First-principles data

amorphous Zr–Si–O (22.3 at.% Zr, 11 at.% Si and 66.7 at.% O)
functional: r2SCAN+rVV10
remark: a learned potential made the glass
optical dielectric constant: 3.78
ε(0): 16.5

amorphous GeAsS (atomic ratio Ge:As:S = 13:39:48)
functional: a learned potential
volumetric mass density: 3.236 g/cm³
number density: 36.059 atoms/nm³
average coordination: 2.657

amorphous Si–Ge–Al–Zn–O (25.7 at.% Si, 3.5 at.% Ge, 2.8 at.% Al, 2.8 at.% Zn and 65.3 at.% O)
functional: r2SCAN with HSE06's shift
remark: a learned potential made the glass
calculated Tauc band gap: 5.798 eV
n at 633 nm: 1.495

amorphous Zr–Ta–Nb–O (24.4 at.% Zr, 4.2 at.% Ta, 3.5 at.% Nb and 67.9 at.% O)
functional: r2SCAN+rVV10
remark: a learned potential made the glass
volumetric mass density: 5.679 g/cm³
Young modulus: 119.385 GPa
average coordination number of the cations: 6.310
mean bond length ⟨d⟩: 2.092 Å
energy of formation from the elements: -3.465 eV per atom

amorphous Sn–In–Ga–O (22.4 at.% Sn, 10.3 at.% In, 2.8 at.% Ga and 64.5 at.% O)
functional: r2SCAN+rVV10
remark: a learned potential made the glass
density d: 6.64 g/cm³

amorphous FeNbTa (atomic ratio Fe:Nb:Ta = 90:5:5)
functional: r²SCAN
remark: a learned potential made the glass; some cells are partly ordered
harmonic lattice specific heat C_V at 100 K: 0.215 J g⁻¹ K⁻¹
harmonic lattice specific heat C_V at 150 K: 0.289 J g⁻¹ K⁻¹
harmonic lattice specific heat C_V at 200 K: 0.327 J g⁻¹ K⁻¹
harmonic lattice specific heat C_V at 250 K: 0.347 J g⁻¹ K⁻¹
harmonic lattice specific heat C_V at 300 K: 0.359 J g⁻¹ K⁻¹
harmonic lattice specific heat C_V at 400 K: 0.372 J g⁻¹ K⁻¹

amorphous Al–Si–Mg–O (24.5 at.% Al, 11.1 at.% Si, 2.7 at.% Mg and 61.7 at.% O)
functional: r2SCAN+rVV10
remark: a learned potential made the glass
average Born effective charge of Al: 2.76 e
average Born effective charge of Mg: 2.04 e
average Born effective charge of O: -1.74 e
average Born effective charge of Si: 3.13 e

amorphous Zr4N
functional: r²SCAN
remark: a learned potential made the glass; this method failed its lab check
total thermal conductivity at 100 K: 1.68 W/(m K)
total thermal conductivity at 150 K: 2.37 W/(m K)
total thermal conductivity at 200 K: 3.03 W/(m K)
total thermal conductivity at 250 K: 3.68 W/(m K)
total thermal conductivity at 400 K: 5.65 W/(m K)
total thermal conductivity at 500 K: 6.99 W/(m K)